DFT results

[DFT-LDA] calcium platinum phosphide Ca2PtP (Amm2, orthorhombic), (0 1 0) surface, d_slab = 6.4 Å (remark: doubtful: it includes the strain energy of another functional's geometry): surface energy = 1.13 J m-2
[HSE] TiSiNbGe3(1 0 0) surface (C2, monoclinic), d_slab = 8.6 Å (remark: doubtful: it includes the strain energy of another functional's geometry): surface energy = 1.67 J m-2
[WC] CsSnSb (P63mc), (11-20) surface, 4.5 Å film (remark: doubtful: it includes the strain energy of another functional's geometry): surface energy = 0.31 J m-2
[SG4] intermetallic Nb5Cu(1 0 1) surface (P4/mmm, tetragonal), d_slab = 12.4 Å (remark: doubtful: it includes the strain energy of another functional's geometry): surface energy = 2.70 J m-2
[r2SCAN+D3(BJ)-ATM] scandium molybdenum oxide Sc2MoO6 (P42/mnm, tetragonal), (0 0 1) surface, d_slab = 9.3 Å: surface energy = 1.54 J m-2
[r²SCAN] intermetallic La5Ag4Sn(1 1 0) surface (P4/mmm, tetragonal), d_slab = 10.5 Å: surface energy = 0.77 J m-2
[PET-MAD-S 1.6 (machine-learned potential)] radium gold oxide Ra2AuO3 (Immm, orthorhombic), (0 0 1) surface, d_slab = 13.4 Å: surface energy = 0.41 J m-2
[r2SCAN+SOC] SrCu2As2 (P4/nmm), (100) surface, 6.4 Å film (remark: doubtful: it includes the strain energy of another functional's geometry): surface energy = 0.77 J m-2
[HSE12] barium lanthanum selenide BaLa2Se3 (P-3m1, trigonal), (10-10) surface, d_slab = 7.5 Å (remark: doubtful: it includes the strain energy of another functional's geometry): surface energy = 1.09 J m-2
[HSE] L12 NbRu3(3 1 1) surface, d_slab = 3.5 Å (remark: doubtful: it includes the strain energy of another functional's geometry): surface energy = 3.10 J m-2
[PET-OMAD-S (machine-learned potential)] Sc6SiSe3S2(0 1 0) surface (C2/m, monoclinic), d_slab = 16.8 Å: surface energy = 1.08 J m-2
[N12] Cs4TlCl5 (I4), (110) surface, 15.1 Å film (remark: doubtful: it includes the strain energy of another functional's geometry): surface energy = 0.11 J m-2
[GGA-PBEsol] intermetallic Y5Ag(1 1 0) surface (P4/mmm, tetragonal), d_slab = 5.0 Å: surface energy = 0.99 J m-2
[WC] intermetallic MgLa3Al2(1 1 0) surface (P4/mmm, tetragonal), d_slab = 10.6 Å (remark: doubtful: it includes the strain energy of another functional's geometry): surface energy = 1.03 J m-2
[GGA-PBEsol] SnGeTe2(1 0 0) surface (Fdd2, orthorhombic), d_slab = 19.4 Å: surface energy = 0.36 J m-2
[PET-OMat-S (machine-learned potential)] PdNi2Ge2 (Pm), (010) surface, 5.5 Å film: surface energy = 1.29 J m-2